DFT results

LaSnF7 (P2_1) was studied in r²SCAN, where its n for E ∥ (θ = 80° from z, φ = 180° from x) equals 1.465, its refractive index n_b (E ∥ b) equals 1.467 and its n for E ∥ (θ = 10° from z, φ = 0° from x) equals 1.476.
Within r²SCAN, BaAl2Sb2O7 (R32) is found to have a % change in a per 1% change in cell volume of 0.23 and a relative change in cell parameter c (%) for a relative volume change of 1% of 0.53.
Ca2PtGe3 (P6/mmm) was studied in PBEsol+SOC, where its relative increase in electrical resistivity with temperature at 300 K equals 0.35 % per K, its ρ(77 K) equals 8.7 μΩ-cm, its 8 nm wire resistivity at 300 K along the best of three axes equals 50 μΩ-cm, its current-weighted electron mean free path at 300 K equals 8.8 nm, its Drude relaxation time at 300 K equals 12 fs and its electronic thermal conductivity LσT at 300 K (Wiedemann–Franz) equals 16 W/(m K).
Holes in zinc-blende MgSe (F-43m) was studied in r2SCAN+SOC, where its maximum S²σ/τ at 300 K equals 12 ×10¹⁰ W/(m K² s), its maximum S²σ/τ at 600 K equals 39 ×10¹⁰ W/(m K² s) and its maximum S²σ/τ at 900 K equals 69 ×10¹⁰ W/(m K² s).
The Te 3d5/2 level in Cd4TeSe3 (P-43m) was studied in HSE, where its binding energy relative to the valence band maximum equals 568.56 eV.
Within r²SCAN, alpha-quartz-type BAsO4 (remark: signs depend on the cell's orientation) is found to have an electronic EO coefficient r11^el of -0.84 pm/V and an electronic EO coefficient r41^el of 0.00 pm/V.
Electron carriers in SrTiTeO6 (P312) was studied in r2SCAN+SOC, where its maximum S²σ/τ at 300 K equals 5.3 ×10¹⁰ W/(m K² s), its maximum S²σ/τ at 600 K equals 14 ×10¹⁰ W/(m K² s) and its maximum S²σ/τ at 900 K equals 20 ×10¹⁰ W/(m K² s).
W3MoTe6Se2 (P-6m2) was studied in r2SCAN+rVV10 (remark: may be too low, without LO-TO splitting), where its phonon cut-off frequency ν_max equals 334 1/cm.
Within r²SCAN, Li2Ca2Si2O7 (P6_122) is found to have a 298 K rms displacement ⟨u_c²⟩^(1/2) of oxygen atoms of 0.090 angstrom and an rms displacement of O perpendicular to c at 298 K of 0.089 angstrom.
Within r2SCAN+U, CaMoSbO6 (C2/c) (absolute temperature 300 K) is found to have a phonon thermal conductivity of 3.3 W/(m K), an isotope-pure lattice thermal conductivity (LTC) of 3.3 W/(m K), a lattice thermal conductivity at a grain size of 100 nm of 2.6 W/(m K), a phonon thermal diffusivity D_ph of 1.4 mm²/s, a ρc_v of 2.34 MJ/(m³ K) and a mode-heat-capacity-weighted average anharmonic linewidth as a percentage of frequency of 3.1.
Within HSE06+SOC, electrons in wurtzite-stannite Cu2CdGeS4 (Pmn21) is found to have a S (600 K, doping 1e+18 cm⁻³) of -371 μV/K, a S (600 K, doping 1e+19 cm⁻³) of -186 μV/K and a S (600 K, doping 1e+20 cm⁻³) of -61 μV/K.
Zn2SnO4 (P4122) was studied in r²SCAN (remark: signs depend on the cell's orientation), where its electronic EO coefficient r41^el equals 0.00 pm/V.
kyawthuite (BiSbO4) was studied in r²SCAN, where its temperature coefficient of the conduction band edge at 300 K (fixed lattice) equals -0.29 meV/K, its zero-point renormalization of the conduction band minimum at fixed lattice parameters equals -186 meV and its conduction band edge shift at 300 K (fixed lattice) equals -234 meV.
In4Sn3O12 (P1) was studied in r²SCAN, where its Kurtz–Perry effective second-harmonic generation coefficient d_KP equals 0.37 pm/V, its max. d_SHG (all polarizations parallel) equals 0.73 pm/V and its Miller coefficient equals 0.009 pm/V.
TcBe22 (Fd-3m) was studied in r²SCAN, where its average self-force constant of Tc equals 287 N/m and its average self-force constant of Be equals 150 N/m.
Within r2SCAN+rVV10, GaAl3Sb4 (P-43m) is found to have an average linear coefficient of thermal expansion (CTE) at 100 K of 1.6 ×10⁻⁶ K⁻¹, an average linear coefficient of thermal expansion (CTE) at 200 K of 4.1 ×10⁻⁶ K⁻¹, an average linear coefficient of thermal expansion (CTE) at 300 K of 5.0 ×10⁻⁶ K⁻¹, an average linear coefficient of thermal expansion (CTE) at 400 K of 5.3 ×10⁻⁶ K⁻¹, an average linear coefficient of thermal expansion (CTE) at 500 K of 5.5 ×10⁻⁶ K⁻¹ and an average linear coefficient of thermal expansion (CTE) at 700 K of 5.6 ×10⁻⁶ K⁻¹.
Holes in PtIn6Ga2O8 (Fm-3m) was studied in HSE06+SOC, where its S (300 K, doping 1e+18 cm⁻³) equals 768 μV/K, its S (300 K, doping 1e+19 cm⁻³) equals 570 μV/K, its S (300 K, doping 1e+20 cm⁻³) equals 372 μV/K and its S (300 K, doping 1e+21 cm⁻³) equals 179 μV/K.
Electron carriers in SrGa2Te4 (Cccm) was studied in HSE06+SOC, where its S (300 K, doping 1e+18 cm⁻³) equals -309 μV/K, its S (300 K, doping 1e+19 cm⁻³) equals -132 μV/K and its S (300 K, doping 1e+20 cm⁻³) equals -34 μV/K.
Cd3SiO5 (P4/nmm) was studied in r2SCAN+SOC, where its σ/τ (undoped, 900 K) equals 0.00081 ×10¹⁸ per Ω m s.
Electron carriers in Sr3As4 (Fdd2) was studied in HSE06+SOC, where its S (900 K, doping 1e+18 cm⁻³) equals -639 μV/K, its S (900 K, doping 1e+19 cm⁻³) equals -464 μV/K, its S (900 K, doping 1e+20 cm⁻³) equals -274 μV/K and its S (900 K, doping 1e+21 cm⁻³) equals -103 μV/K.
CaSnF6 (R-3) was studied in r²SCAN, where its frequency of the highest polar LO mode equals 637 1/cm.
Na2MnGeO4 (Pc) was studied in r2SCAN+U, where its Ge–O nearest-neighbor distance equals 1.76 angstrom, its Mn–O nearest-neighbor distance equals 2.03 angstrom and its Na–O nearest-neighbor distance equals 2.25 angstrom.
PdSiSe3 (C2/m) was studied in r2SCAN+rVV10 and r2SCAN, where its electron Fröhlich parameter α_e equals 0.138, its E_b (electron polaron) equals 5.8 meV, its e⁻ polaron eff. mass equals 0.41 m₀, its hole Fröhlich parameter α_h equals 0.229, its hole polaron binding energy equals 9.7 meV and its effective mass of the hole polaron equals 1.1 m₀.
Mg3MnN4 (Pmn2_1) was studied in r²SCAN, where its first moment of the normalized magnesium partial phonon density of states equals 305 1/cm, its first moment of the normalized manganese partial phonon density of states equals 371 1/cm and its first moment of the normalized nitrogen partial phonon density of states equals 508 1/cm.